First-principles data

| Formula | Case | Theory | net spin within the atom's Voronoi cell [electrons] | s contribution to the site's PAW-sphere spin magnetisation [electrons] | p contribution to the site's PAW-sphere spin magnetisation [electrons] | Atomic d spin population ρd (PAW sphere) [electrons] |
|---|---|---|---|---|---|---|
| Si | oxygen at an interstitial site paired with a substitutional sulfur impurity (Oᵢ–S_Si), charge +1, spin 1/2, about C1 symmetry, nucleus: Si with 4 Si at 2.35 to 2.36 Å, 3.64 Å from the atom with the most spin | HSE | 0.031 | 0.004 | 0.006 | 0.002 |